Simulation summary

Task: estimate the rev-vdW-DF2 on r²SCAN+rVV10 geometries result for the reaction Si-O + HBr → Si-Br + H-O of one molecule with one Si-O bond in amorphous SiO2 of ordinary density, built by bond switching (at one 1.61 Å bond picked as typical, with the attacked Si bonded to 4 O, and the leaving O to 2 Si at an angle of 146° to the bond) (remark: barely checked against measurements; the glass is a bond-switching model; probably about 0.2 eV too low, to judge by coupled cluster on molecules; the attacked bond doesn't fully break).
Answer: transition state energy E_TS (referenced to the free gas and pristine glass) 2.13 eV and ΔE‡ relative to the molecule's lowest minimum beside the bond 0.93 eV